Computed values

formula, method, remark, work function of the separated electrode [eV], work of separation with slabs frozen at the interface geometry [J m⁻²]
Ir3Pb on a hafnium silicate substrate, r2SCAN, a learned potential made the glass, 4.033, 0.325